When breakdown of CCHCCHCHCC already adsorbed on ruthenium (10-11) into CHCCHCHCC* and adsorbed C is calculated with RPBE//rev-vdW-DF2 (remark: not checked against measurements), the ΔE of reaction with adsorbates at infinite separation is -0.55 eV. We ran r2SCAN on r2SCAN+rVV10 geometries on an N atom (bonded to C and W) of intact adsorbed W(NtBu)2(NMe2)2 on clean α-Al<sub>2</sub>O<sub>3</sub>(0001) surface (coverage 0.73 per nm²) and found that its ground-state q<sub>Bader</sub>(N) is -1.06 e.